First-principles data

Cs2SnBr3I3 (Fmm2) was studied in PBEsol, where its volume equals 39.5 Å³ per atom.
Within PBEsol, NaLiTaNbO6 (C2) is found to have a lattice constant a of 5.122 Å, a lattice constant b of 9.658 Å and a lattice constant c of 5.286 Å.
Within HSE06, Sn substituting for Ti in HfTiS4 (P-3m1) (1 in 4) is found to have a calculated gap between filled and empty levels of 0.357 eV.
Within SevenNet-l3i5 (machine-learned potential), a (100)-oriented surface of orthorhombic perovskite LaO3Sc (11.5 Å slab) is found to have a surface energy of 0.99 J/m².
Pd3P (Pnma) was studied in PW91 (remark: doubtful: it includes the strain energy of another functional's geometry), where its formation energy equals -0.45 eV per atom.
Within PBE, a (110)-oriented surface of NaCl-type CHf (6.6 Å slab) is found to have a surface energy of 3.44 J/m². Experimentally, CHf (phase not stated) has a mean surface energy of 1.825 J/m² (1773 K, multiphase equilibrium).
Within PBEsol, a (001)-oriented surface of NaCl-type LuS (15.9 Å slab) (remark: doubtful: the k-mesh, or the interpolation on it, may be too coarse) is found to have a density of states within about 0.2 eV of the Fermi level of 0.353 states/eV per atom.
Within LDA, FLuO (R-3m) is found to have a calculated smallest direct gap of 5.153 eV.
A freestanding sheet of AsB (P-6m2) (3-layer slab) was studied in LDA, where its ionization energy equals 5.02 eV.
Within PBE0, Pt3S4Se4Sn (P2/m) is found to have a calculated widest gap near the Fermi level of 1.276 eV and a calculated gap between filled and empty levels of 1.276 eV.
HfSi2Zr (P21/m) was studied in PBE, where its lattice constant a equals 5.286 Å, its lattice constant b equals 3.801 Å, its lattice constant c equals 6.959 Å, its density equals 7.740 g/cm³, its mean distance to the nearest neighbour equals 2.603 Å and its β of the conventional cell equals 90.13 °.
Within LDA, a freestanding sheet of ILaO (P4/nmm) (2-layer slab) is found to have an electron affinity of 3.08 eV.
A (111)-oriented surface of antifluorite Li2O (7.9 Å slab) was studied in r2SCAN, where its electron affinity equals 0.68 eV.
Within rev-vdW-DF2, a sheet of ZnBi2Te4 (R-3m) (1 layer) is found to have an ionization energy of 5.21 eV.
Within PBE, the (010) surface of VMoH (Cm) (7.9 Å film) is found to have a surface energy of 2.58 J/m².
Al4MoTi (Amm2) (biaxially strained by -1% in the ordered crystal's own (010) plane) was studied in r2SCAN, where its density of states within about 0.4 eV of the Fermi level equals 0.567 states/eV per atom.